First-principles data

Calculations on yttrium substituting for lutetium in CuLuSi [P6<sub>3</sub>/mmc, No. 194] (sublattice concentration 1/8) with PET-MAD-S 1.6 (machine-learned potential) yield an energy of substitution of -0.14 eV.
Calculations on sodium substituting for zinc in LiNbO3-type TiZnO<sub>3</sub> (sublattice concentration 1/8) with r2SCAN+D3(BJ)-ATM yield an energy of substitution of 1.38 eV.
Calculations on Fe2Pd3Pt3 [Fmmm] with vdW-DF-cx (remark: not the ground state; doubtful: it includes the strain energy of another functional's geometry) yield an E<sub>form</sub> of -0.15 eV/atom.
With PET-OMAD-S (machine-learned potential), we obtain for Ti2V4MoWSi4 [Cm] a volume per atom of 13.7 Å³ per atom.
With optB86b-vdW, we obtain for hexagonal MoP a DOS near E<sub>F</sub> (about ±0.4 eV) of 0.413 states/eV per atom.
With r2SCAN meta-GGA, we obtain for the (010) surface of Y4CuIn [P21/m] (10.4 Å film) a specific surface energy of 1.18 J m-2.
With BEEF-vdW, we obtain for a neutral vacancy on the copper sublattice (site 5 of 7) in SnZnCu<sub>14</sub> [Amm2, No. 38] (48-site supercell) a DOS near E<sub>F</sub> (about ±0.4 eV) of 0.300 states/eV per atom.
With r2SCAN meta-GGA, we obtain for La5Ag4Al [P4/mmm] an E<sub>form</sub> of -0.29 eV/atom.
With HSE06 hybrid DFT, we obtain for the AlPd<sub>7</sub>Ge<sub>2</sub> (100) surface [I4/mmm, No. 139] (6.0 Å thick) a DOS near E<sub>F</sub> (about ±0.2 eV) of 0.280 states/eV per atom.
Calculations on a neutral vacancy on the oxygen sublattice (site 4 of 8) in Ti<sub>3</sub>SiO<sub>8</sub> [Pm, No. 6] (24-site supercell) with optB86b-vdW+U yield a net spin magnetization integrated over the cell of 2 Bohr magnetons and a largest atomic spin magnetic moment of 0.816 Bohr magnetons.
Calculations on the Ta<sub>2</sub>HfGe<sub>2</sub> (100) surface [P4/mbm, No. 127] (13.9 Å thick) with MACE-MPA-0 (machine-learned potential) yield a specific surface energy of 1.99 J m-2.
With DFT-LDA, we obtain for ordered TaAs<sub>0.4</sub>P<sub>0.6</sub> [P-6m2, No. 187] a DOS near E<sub>F</sub> (about ±0.4 eV) of 0.165 states/eV per atom.
With PBEsol+DMFT, we obtain for the Cu<sub>2</sub>CoSc<sub>3</sub> (010) surface [Cmmm, No. 65] (6.7 Å thick) a max. long-lived d moment (PM state) of 0.194 Bohr magnetons, a largest instantaneous d-shell moment m<sub>inst</sub> of 1.452 Bohr magnetons and a quasiparticle mass enhancement of 1.111.
With r2SCAN meta-GGA, we obtain for Co<sub>3</sub>FeScZr<sub>3</sub> [C2/c, No. 15] a volume per atom of 16.2 Å³ per atom.
With r2SCAN meta-GGA, we obtain for the ZnV<sub>4</sub>C<sub>2</sub>S (11-20) surface [P-6m2, No. 187] (7.5 Å thick) a DOS near E<sub>F</sub> (about ±0.2 eV) of 0.738 states/eV per atom.
With DFT (PBEsol), we obtain for Co<sub>2</sub>Rh<sub>3</sub>Ru [P3m1, No. 156] a net spin moment of 0.50 Bohr magnetons per atom.
Calculations on the (11-20) surface of Co6PdNi [P3m1] (5.0 Å film) with HSE06 hybrid DFT (remark: doubtful: the run may have ended in a false, metastable or unconverged electronic or spin state) yield a net spin moment of 1.62 Bohr magnetons per atom.
Calculations on the Cu<sub>2</sub>SrSiS<sub>4</sub> (100) surface [I-42m, No. 121] (12.3 Å thick) with DFT (PBEsol) yield a specific surface energy of 0.40 J m-2.
Calculations on fluorine substituting for oxygen in Ca<sub>2</sub>SrTeO<sub>6</sub> [R-3, No. 148] (sublattice concentration 1/18) with DFT (PBEsol) yield a net spin magnetization integrated over the cell of 1 Bohr magnetons and a largest atomic spin magnetic moment of 0.145 Bohr magnetons.
Calculations on the SnAg<sub>2</sub>BeS<sub>4</sub> (100) surface [I-42m, No. 121] (7.9 Å thick) with HSE06 hybrid DFT yield a specific surface energy of 0.72 J m-2.
Calculations on a neutral lanthanum interstitial in Zn<sub>4</sub>Sc<sub>3</sub>La [P4/mmm, No. 123] (32-site supercell) with r2SCAN+SOC yield a DOS near E<sub>F</sub> (about ±0.4 eV) of 0.783 states/eV per atom.
Calculations on a (10-10)-oriented film of Al<sub>6</sub>PdLa<sub>2</sub> (~10 Å thick, indexed on the ordered crystal's axes, outermost Al replaced by Ga) with HSE06 hybrid DFT yield a calculated band gap E<sub>g</sub> of 0.00 eV.
Calculations on a neutral vacancy on the hafnium sublattice (site 3 of 3) in Ga<sub>2</sub>Hf<sub>5</sub>C<sub>3</sub> [P-1, No. 2] (30-site supercell) with DFT (PBEsol) yield an average outward relaxation of the first-neighbor shell around the defect of 0.136 Å and a max. displacement of host atoms of 0.497 Å.
Calculations on the AgBaSbSe<sub>3</sub> (010) surface [P2<sub>1</sub>/m, No. 11] (8.5 Å thick) with optB88-vdW yield a calculated minimum direct band gap of 1.200 eV.
With SCAN0, we obtain for yttrium substituting for scandium in ScMgNO [P4/mmm, No. 123] (sublattice concentration 1/8) a calculated maximum bandgap in the neighbourhood of the Fermi energy of 2.954 eV and a calculated energy gap between occupied and unoccupied states of 2.954 eV.
With r2SCAN+SOC, we obtain for the ZnAgZr<sub>4</sub> (110) surface [P4/mmm, No. 123] (9.2 Å thick) a work function Φ of 4.04 eV.
With DFT (PBEsol), we obtain for AlGaGe [F-43m, No. 216] a volume per atom of 19.9 Å³ per atom.
With DFT (PBEsol), we obtain for a neutral Zr-on-Au antisite (next to 5 Au and 5 Zr) in Zr2PdAu3 [P4mm] (24-atom cell) a DOS near E<sub>F</sub> (about ±0.4 eV) of 0.663 states/eV per atom.
With DFT (PBEsol), we obtain for the ZnAu<sub>5</sub>Sr (100) surface [I-4m2, No. 119] (10.7 Å thick) a specific surface energy of 1.03 J m-2.
With DFT (PBEsol), we obtain for a 2D sheet of SiTe<sub>2</sub> (remark: doubtful: it relaxed to a cell whose proportions differ from the given one's by over 8%) a CBM depth below vacuum of 3.88 eV.
Calculations on a neutral B interstitial in Al3B5N5P3 [Cm] (32-atom cell, from the pure elements) with rVV10 (remark: doubtful) yield a formation energy E<sub>f</sub> of 1.04 eV.
Calculations on a neutral vacancy on the selenium sublattice (site 8 of 8) in Mo<sub>2</sub>WTaSe<sub>8</sub> [Cm, No. 8] (24-site supercell, all Δμ = 0 relative to the elemental phases) with PET-OMat-S (machine-learned potential) (remark: doubtful: it includes the strain energy of another functional's geometry) yield a formation energy E<sub>f</sub> of 2.90 eV.